According to r2SCAN, ordered CuIn0.5Al0.5Se2 (space group I-4) has a rate of change of the band gap with pressure of 59.4 meV/GPa, a calculated band gap volume deformation potential of -3.94 eV, a calculated dE_g^dir/d ln V of -3.94 eV and a bulk modulus (K) of 66.3 GPa. According to r2SCAN+U, CuMoF6 (space group P-1) has a rate of change of the band gap with pressure of -4.5 meV/GPa, a calculated band gap volume deformation potential of 0.12 eV, a calculated dE_g^dir/d ln V of -0.19 eV, a fractional change in magnetic moment per fractional change in volume of 0.00 and a bulk modulus (K) of 26.7 GPa. At the r2SCAN+rVV10 level, C7H7CeN2O8 (space group P-1) shows a rate of change of the band gap with pressure of -49.6 meV/GPa, a calculated band gap volume deformation potential of 1.21 eV, a calculated dE_g^dir/d ln V of 1.23 eV and a bulk modulus (K) of 24.5 GPa. At the r2SCAN level, Ca2TiO4 (space group Fddd) shows a rate of change of the band gap with pressure of 17.4 meV/GPa, a calculated band gap volume deformation potential of -1.65 eV, a calculated dE_g^dir/d ln V of -1.27 eV and a bulk modulus (K) of 94.7 GPa. At the r2SCAN+rVV10 level, (HNO3)(XeF2) (space group Pnma) shows a rate of change of the band gap with pressure of -36.7 meV/GPa, a calculated band gap volume deformation potential of 0.57 eV, a calculated dE_g^dir/d ln V of 0.35 eV and a bulk modulus (K) of 15.6 GPa. At the r2SCAN level, Mg3O(CO3)2 (space group I-42m) shows a rate of change of the band gap with pressure of 17.6 meV/GPa, a calculated band gap volume deformation potential of -1.36 eV, a calculated dE_g^dir/d ln V of -1.58 eV and a bulk modulus (K) of 77.6 GPa. According to r2SCAN+rVV10, PdCr(NH3)4O4 (space group I41/amd) has a rate of change of the band gap with pressure of -91.3 meV/GPa, a calculated band gap volume deformation potential of 3.04 eV, a calculated dE_g^dir/d ln V of 2.88 eV and a bulk modulus (K) of 33.3 GPa. According to r2SCAN+U, Sr2FeRuO6 (space group Fm-3m) has a rate of change of the band gap with pressure of -3.6 meV/GPa, a calculated band gap volume deformation potential of 0.62 eV, a calculated dE_g^dir/d ln V of 0.70 eV, a fractional change in magnetic moment per fractional change in volume of 0.12 and a bulk modulus (K) of 174 GPa. According to r2SCAN, Ca3Cu2Zn2As4 (space group P-3m1) has a rate of change of the band gap with pressure of 20.6 meV/GPa, a calculated band gap volume deformation potential of -1.37 eV, a calculated dE_g^dir/d ln V of -1.36 eV and a bulk modulus (K) of 66.7 GPa. According to r2SCAN, K3ScV2O8 (space group P-3m1) has a rate of change of the band gap with pressure of 7.6 meV/GPa, a calculated band gap volume deformation potential of -0.42 eV, a calculated dE_g^dir/d ln V of -0.33 eV and a bulk modulus (K) of 54.8 GPa. According to r2SCAN, CuP3O9 (space group Cc) has a rate of change of the band gap with pressure of 32.2 meV/GPa, a calculated band gap volume deformation potential of -2.17 eV, a fractional change in magnetic moment per fractional change in volume of 0.02 and a bulk modulus (K) of 67.6 GPa. According to r2SCAN+rVV10, C10H12I4N2Pb (space group P2_1/c) has a rate of change of the band gap with pressure of -152 meV/GPa, a calculated band gap volume deformation potential of 2.32 eV, a calculated dE_g^dir/d ln V of 2.32 eV and a bulk modulus (K) of 15.3 GPa. At the r2SCAN+U level, BaNi4O8 (space group R-3m) shows a rate of change of the band gap with pressure of -12.9 meV/GPa, a calculated band gap volume deformation potential of 1.21 eV, a calculated dE_g^dir/d ln V of 1.33 eV, a fractional change in magnetic moment per fractional change in volume of -0.15 and a bulk modulus (K) of 94.0 GPa. At the r2SCAN+U level, MgW4O12 (space group P1) shows a rate of change of the band gap with pressure of -49.5 meV/GPa, a calculated band gap volume deformation potential of 5.22 eV, a calculated dE_g^dir/d ln V of 5.35 eV, a fractional change in magnetic moment per fractional change in volume of 0.15 and a bulk modulus (K) of 106 GPa. At the r2SCAN level, YCuO3 (space group Pbcm) shows a rate of change of the band gap with pressure of 13.7 meV/GPa, a calculated band gap volume deformation potential of -1.95 eV, a calculated dE_g^dir/d ln V of -0.81 eV and a bulk modulus (K) of 142 GPa. According to r2SCAN, pyrite-type CoPS has a rate of change of the band gap with pressure of 8.7 meV/GPa, a calculated band gap volume deformation potential of -1.38 eV, a calculated dE_g^dir/d ln V of -1.69 eV and a bulk modulus (K) of 159 GPa. At the r2SCAN+U level, VSiO(PO4)2 (space group P4/ncc) shows a rate of change of the band gap with pressure of -52.8 meV/GPa, a calculated band gap volume deformation potential of 1.83 eV, a calculated dE_g^dir/d ln V of 1.89 eV, a fractional change in magnetic moment per fractional change in volume of 0.09 and a bulk modulus (K) of 34.7 GPa. At the r2SCAN level, SrHfF6 (space group Cmme) shows a rate of change of the band gap with pressure of 13.1 meV/GPa, a calculated band gap volume deformation potential of -1.16 eV, a calculated dE_g^dir/d ln V of -1.16 eV and a bulk modulus (K) of 88.8 GPa. According to r2SCAN, Ba2NF (space group R-3m) has a rate of change of the band gap with pressure of -45.2 meV/GPa, a calculated band gap volume deformation potential of 2.34 eV, a calculated dE_g^dir/d ln V of 2.34 eV and a bulk modulus (K) of 51.8 GPa. According to r2SCAN+rVV10, Ba2OI2 (space group Ibam) has a rate of change of the band gap with pressure of -134 meV/GPa, a calculated band gap volume deformation potential of 3.67 eV, a calculated dE_g^dir/d ln V of 3.02 eV and a bulk modulus (K) of 27.3 GPa. At the r2SCAN level, Lu3TaO7 (space group P-1) shows a rate of change of the band gap with pressure of -14.4 meV/GPa, a calculated band gap volume deformation potential of 2.44 eV, a calculated dE_g^dir/d ln V of 2.32 eV and a bulk modulus (K) of 170 GPa. According to r2SCAN+U, La4MgMo2O12 (space group P-1) has a rate of change of the band gap with pressure of -16.2 meV/GPa, a calculated band gap volume deformation potential of 1.71 eV, a calculated dE_g^dir/d ln V of 1.67 eV, a fractional change in magnetic moment per fractional change in volume of 0.33 and a bulk modulus (K) of 106 GPa. At the r2SCAN level, CaVF7 (space group P2_1/m) shows a rate of change of the band gap with pressure of -29.5 meV/GPa, a calculated band gap volume deformation potential of 1.14 eV, a calculated dE_g^dir/d ln V of 1.14 eV and a bulk modulus (K) of 38.7 GPa. At the r2SCAN+rVV10 level, Ag2MgSiTe4 (space group I-42m) shows a rate of change of the band gap with pressure of 55.5 meV/GPa, a calculated band gap volume deformation potential of -2.57 eV, a calculated dE_g^dir/d ln V of -2.57 eV and a bulk modulus (K) of 46.3 GPa.